DFT results

Q: What does r²SCAN+rVV10 give for the random-alloy phase of CdSn$_{x}$Ge$_{1-x}$As$_{2}$ (x = 0.9) [#122]?
A: The ΔH$_{mix}$ is 1.9 meV atom⁻¹, the interaction parameter of mixing Ω$_{mix}$ is 0.084 eV per shared site, the density is 5.65 g/cm^3 and the deviation from Vegard's law, (V − V$_{Vegard}$)/V$_{Vegard}$ is 0.0 %.

Task: estimate the r²SCAN result for the ordered ScIn$_{0.75}$Al$_{0.25}$(100) surface [#123] (outermost layer 4 Sc, subsurface In$_{3}$Al and, on the other side, outermost layer In$_{3}$Al, subsurface 4 Sc).
Answer: averaged surface energy E$_{surf}$ 1.43 J m⁻² and azimuthally averaged mean surface stress (tensile > 0) 0.7 N/m